Formula & Symmetry & Method & Result \\
\hline
silver chromium disulfide & R3m, rhombohedral & r²SCAN & gain of a spin spiral over the lowest collinear order 0.0 meV per magnetic atom; twist of the spin spiral 0 ° per nm; angle from collinear of the spiral's nearest spins that turn 0.00 °; share of a twist's cost that competing couplings take away 75 % \\
iron(III) bromide & R-3, rhombohedral & r2SCAN+rVV10 & gain of a spin spiral over the lowest collinear order 0.5 meV per magnetic atom; period of the spin spiral 17 Å; angle from collinear of the spiral's nearest spins that turn 55 °; twist of the spin spiral 207 ° per nm \\